Calculations on MgNbRuAl (F4̄3m, No. 216) with DFT-r2SCAN yield a hydrostatic pressure coefficient of the energy gap of -5.9 meV/GPa, a calculated bandgap volume deformation potential αV of 0.96 eV, a calculated V(∂Eg^dir/∂V) of 1.13 eV and a bulk modulus B of 164 GPa.
With r2SCAN+rVV10, we obtain for t-BaSnF₄ a hydrostatic pressure coefficient of the energy gap of -130 meV/GPa, a calculated bandgap volume deformation potential αV of 4.32 eV, a calculated V(∂Eg^dir/∂V) of 2.29 eV and a bulk modulus B of 33.1 GPa.
Calculations on C₁₂H₁₄O₂ (P1̄, No. 2) with r2SCAN+rVV10 yield a hydrostatic pressure coefficient of the energy gap of -102 meV/GPa, a calculated bandgap volume deformation potential αV of 1.20 eV, a calculated V(∂Eg^dir/∂V) of 1.16 eV and a bulk modulus B of 11.8 GPa.
With DFT-r2SCAN, we obtain for Y₂CuS₄ (P2₁/c, No. 14) a hydrostatic pressure coefficient of the energy gap of -17.1 meV/GPa, a calculated bandgap volume deformation potential αV of 1.01 eV and a bulk modulus B of 59.4 GPa.